r²SCAN run on Ru in P63/mmc, No. 194, Mn_Ru-N_i pair, pair at 1.78 Å in a cell of 96 lattice sites, no bridging host atoms, 3 Ru in the first shell of N finished: V_rel(pair) − ΣV_rel(isolated defects) = 0.5 Å^3, largest displacement among the host lattice atoms = 0.27 Å, q_Bader(Mn) = 0.79 e, minimum Mn-Ru distance = 2.53 Å, offset Δr(Mn) from the lattice site = 0.24 Å, q_Bader(N) = -1.03 e
r²SCAN run on Cu in Fm-3m, No. 225, substitutional Ta-S pair (both on Cu sites), separated by 4.56 Å, their lattice sites by 4.37 Å, 2 host atoms adjacent to both, 108-site supercell finished: V_rel(pair) − ΣV_rel(isolated defects) = 0.1 Å^3, largest displacement among the host lattice atoms = 0.07 Å, q_Bader(Ta) = 1.16 e, minimum Ta-Cu distance = 2.58 Å, offset Δr(Ta) from the lattice site = 0.02 Å, q_Bader(S) = -0.75 e
r²SCAN run on Ni-Al compound NiAl in Pm-3m, No. 221, defect pair of copper and off-center oxygen, each replacing one nickel atom,, structure type: CsCl, supercell: 108 sites, pair distance: 4.94 Å, site-to-site distance: 4.05 Å, shared host neighbors: none, O coordination: 4 Al + 1 Ni finished: V_rel(pair) − ΣV_rel(isolated defects) = 0.1 Å^3, largest displacement among the host lattice atoms = 0.29 Å, q_Bader(Cu) = -1.38 e, minimum Cu-Al distance = 2.50 Å, offset Δr(Cu) from the lattice site = 0.01 Å, q_Bader(O) = -1.71 e
r²SCAN run on Co in Fm-3m, No. 225, F-O complex (off-center substitutional F at the Co site, interstitial O), supercell: 108 sites, separation: 2.43 Å, shared host neighbors: none, Co neighbors: 4 for F, 5 for O finished: V_rel(pair) − ΣV_rel(isolated defects) = -1.8 Å^3, largest displacement among the host lattice atoms = 0.15 Å, q_Bader(F) = -0.74 e, minimum F-Co distance = 2.06 Å, offset Δr(F) from the lattice site = 0.82 Å, q_Bader(O) = -1.09 e
r²SCAN run on Ir in Fm-3m, No. 225, Ti_Ir-H_i pair, supercell of 108 sites, pair distance 4.30 Å, 1 shared host neighbour, H with 6 neighbouring Ir finished: V_rel(pair) − ΣV_rel(isolated defects) = 0.0 Å^3, largest displacement among the host lattice atoms = 0.06 Å, q_Bader(Ti) = 1.58 e, minimum Ti-Ir distance = 2.68 Å, offset Δr(Ti) from the lattice site = 0.00 Å, q_Bader(H) = 0.00 e